Calculated properties

formula, symmetry, theory, mean atomic volume [Å³/atom]
Ti3Co, C2/m, MACE-MPA-0 (machine-learned potential), 14.8
Cu5 Pd3 Sn3, "Cm, no. 8", r²SCAN+rVV10, 14.9
B1 Pd6 Y2, "R3̄m, no. 166", r2SCAN meta-GGA, 16.2
Cu1 In1 Pt2, "I4/mmm, no. 139", r2SCAN meta-GGA, 15.4